DFT results

cubic diamond (C), (Sn_C–O_C) defect complex, charge +1, spin 1/2, about Cs symmetry, nucleus: C with 4 C at 1.53 to 1.55 Å, 2.35 Å from the atom with the most spin
functional: PBEsol on HSE06 geometries
carbon-13 contact hyperfine coupling: 18.4 MHz
¹³C anisotropic hyperfine parameter b (A∥ = a + 2b): 3.02 MHz
site spin magnetisation (Voronoi-cell integration): 0.024 electrons